Simulation summary

DFT-r2SCAN predicts that MoRhV2 (Cmcm) has an abs(C_Q) for Mo of 1.79 MHz, a highest zero-field quadrupole resonance frequency of the Mo nuclei of 0.526 MHz, a Rh-site V_zz of 1.08 ×10²¹ V/m² and a η of the EFG at Rh of 0.23.
r2SCAN+rVV10 predicts that Cs2Rb2OCl2 (I4/mmm) has an abs(C_Q) for Rb of 62.3 MHz, a highest zero-field quadrupole resonance frequency of the Rb nuclei of 31.4 MHz, an O-site V_zz of 0.161 ×10²¹ V/m², a η of the EFG at O of 0.00, an abs(C_Q) for O of 0.100 MHz and a highest zero-field quadrupole resonance frequency of the O nuclei of 0.030 MHz.
DFT-r2SCAN predicts that InKP2S7 (C2) has an abs(C_Q) for In of 44.9 MHz, a highest zero-field quadrupole resonance frequency of the In nuclei of 7.45 MHz, a P-site V_zz of 3.35 ×10²¹ V/m² and a η of the EFG at P of 0.25.
DFT-r2SCAN gives As2Ni7Sb2Ti (I4/mmm) an abs(C_Q) for Sb of 46.9 MHz, a highest zero-field quadrupole resonance frequency of the Sb nuclei of 14.1 MHz, an As-site V_zz of -7.72 ×10²¹ V/m², a η of the EFG at As of 0.00, an abs(C_Q) for As of 58.1 MHz and a highest zero-field quadrupole resonance frequency of the As nuclei of 29.0 MHz.
r2SCAN+rVV10 predicts that Cl6InNaTl (P-31c) has an abs(C_Q) for Cl of 22.3 MHz and a highest zero-field quadrupole resonance frequency of the Cl nuclei of 11.8 MHz.
DFT-r2SCAN gives AsBiHf2 (P6_3/mmc) an abs(C_Q) for Bi of 89.5 MHz, a highest zero-field quadrupole resonance frequency of the Bi nuclei of 14.9 MHz, an As-site V_zz of 0.45 ×10²¹ V/m², a η of the EFG at As of 0.00, an abs(C_Q) for As of 3.42 MHz and a highest zero-field quadrupole resonance frequency of the As nuclei of 1.71 MHz.
DFT-r2SCAN predicts that GaGe3Pd4Sr2 (P-4m2) has an abs(C_Q) for Ga of 14.5 MHz and a highest zero-field quadrupole resonance frequency of the Ga nuclei of 7.23 MHz.
DFT-r2SCAN predicts that Al4CaLaRh2 (Amm2) has an abs(C_Q) for La of 31.7 MHz and a highest zero-field quadrupole resonance frequency of the La nuclei of 6.72 MHz.